First-principles data

cubic In₂O₃, defect pair of Si substituting for In and a native O interstitial (Si_In–Oᵢ), charge +2, spin 1/2, on the In site with 6 O at a mean 2.19 Å, about C1 symmetry, nucleus: In with 6 O at 2.11 to 2.21 Å, 2.6 Å from the atom with the most spin by HSE06 → ¹¹⁵In nuclear quadrupole coupling constant -116 MHz, ηQ 0.82, atomic spin population (Voronoi partitioning) -0.002 electrons, s-projected spin magnetization within the atom's PAW sphere -0.001 electrons, p-orbital spin population in the atom's PAW sphere -0.002 electrons
InGaZnO₄ in P2/m, monoclinic, native O interstitial (Oᵢ), Ga and Zn ordered in rows, charge +1, spin 1/2, about Cs symmetry, nucleus: In with 6 O at 2.09 to 2.27 Å, 2.99 Å from the atom with the most spin, mean of 2 alike by r2SCAN on HSE06 geometries (remark: the state is in doubt) → ¹¹⁵In nuclear quadrupole coupling constant 179 MHz, atomic spin population (Voronoi partitioning) 0.004 electrons